Q: What does HSE06 give for RbMgSbI6 (space group No. 149) (remark: without LO-TO splitting)?
A: The top zone-centre optical mode is 209 cm⁻¹.

Q: What does HSE06 give for Cd3Se2Te (space group P3m1) (+1.5% biaxial strain in the (0001) plane) (remark: without LO-TO splitting)?
A: The top zone-centre optical mode is 192 cm⁻¹.

Task: estimate the vdW-DF3-opt2 result for Sc3GaO (space group Pmmm).
Answer: volume per atom 16.5 A^3/atom

Q: What does EV93 give for Cs2MgICl3 (space group No. 71)?
A: The one-third of the trace of the high-frequency dielectric tensor is 2.679 and the n_avg (long-wavelength limit, mean over directions) is 1.637.

Task: estimate the PBEsol result for RbKLi2Se2 (space group No. 99) (+1.5% isotropic strain within the (110) plane) (remark: without LO-TO splitting).
Answer: top zone-centre optical mode 358 cm⁻¹

Q: What does PBEsol give for Mg2Cd2HgTe5 (space group No. 44) (-0.8% isotropic strain within the (100) plane)?
A: The softest optical mode frequency at q = 0 (negative if unstable) is 21.99 cm⁻¹.

Q: What does HSE06 give for Li2ScGaTe4 (space group I-4)?
A: The electron effective mass is 0.57 m0.

Task: estimate the MACE-MPA-0 (machine-learned potential) result for Pb2Ge3C (space group Cm).
Answer: softest optical mode frequency at q = 0 (negative if unstable) 43.62 cm⁻¹

Q: What does WC give for Ba3S2Se (space group No. 164) (remark: doubtful: it includes the strain energy of another functional's geometry)?
A: The enthalpy of formation is -2.11 eV per atom.

Q: What does PBEsol give for InCuOS (space group No. 166)?
A: The volume per atom is 14.4 A^3/atom.

Q: What does PBEsol give for KNa2CdH5 (space group No. 71)?
A: The volume per atom is 14.4 A^3/atom.

Task: estimate the LDA result for Rb2PtSe2 (space group Immm) (+1.2% biaxial strain in the (100) plane).
Answer: computed minimum vertical band gap 1.397 eV